DFT results

PBEsol ΔSCF on HSE06 geometries gives a Si atom (bonded to 3 Si at 2.32 to 2.36 Å; 2.1 Å from the defect's centre; 4.6 Å into the Si from the interface) at a Si vacancy (charge -2; 3.4 Å into the Si from the interface) in a stack of SiO2/Si(001) stack (structure 3) (remark: atoms' shifts narrowly missed their lab check; one small model of the interface; the frozen core made Si's shifts 12% too large in test molecules) a final-state shift ΔEFS(Si 2p) from the mean line inside defect-free Si of -0.17 eV.
PBEsol ΔSCF on HSE06 geometries gives a Si atom (bonded to 2 Si at 2.38 Å and 1 Ge at 2.56 Å; 2.0 Å from the defect's centre; 0.7 Å into the Si from the interface) at a Si vacancy (charge -1; spin moment 1 μB; 0.7 Å into the Si0.5Ge0.5 from the interface) in a stack of epi-Si0.5Ge0.5 on (001) Si with no strain relaxation (remark: atoms' shifts narrowly missed their lab check; one small model of the interface; includes a move of the unpaired electrons, which photoemission may not show; the frozen core made Si's shifts 12% too large in test molecules) a final-state term of ΔEB(Si 2p) relative to the same atom in the defect-free model of -0.41 eV.